| formula | symmetry | system | method | result |
|---|---|---|---|---|
| GaAs (gallium(III) arsenide) | F-43m | P substituting for Ga at the Ga core of a 30° Shockley partial, Burgers vector 1/6⟨112⟩, line along ⟨110⟩, glide plane (111), core structure: glide set, with its core atoms paired along the line, one defect per 16.0 Å of line | r²SCAN | d$_{min}$(P–X) in bulk, X = any neighboring atom, charge state +2 2.39 Å; q_Löwdin(P), bulk, defect charge +2 0.32 e |
| SiC (carborundum) | F-43m | P_C at the Si core of the 30° Shockley partial dislocation, Burgers vector 1/6⟨112⟩, line along ⟨110⟩, glide plane (111), core structure: glide set, with its core atoms paired along the line, one defect per 12.3 Å of line | r²SCAN | d$_{min}$(P–X) in bulk, X = any neighboring atom, charge state +1 2.15 Å; q_Löwdin(P), bulk, defect charge +1 -0.09 e |